First-principles data

| compound | symmetry | system | method | δ(Sn) relative to CaSnO3 or SnO2 [mm/s] | quadrupole splitting (QS) at the Sn site [mm/s] | tin electric field gradient (V_zz) [×10²¹ V/m²] | EFG asymmetry parameter η at the Sn site |
|---|---|---|---|---|---|---|---|
| body-centered tetragonal tin | I4/mmm, tetragonal | Sn-119 Moessbauer spectrometry | r2SCAN meta-GGA | 2.88 | -0.11 | 1.38 | 0.00 |
| B2FeO6Sn2 | C2/m, monoclinic | Sn-119 Moessbauer spectrometry | r²SCAN+rVV10 | 3.14 | 2.13 | -25.5 | 0.19 |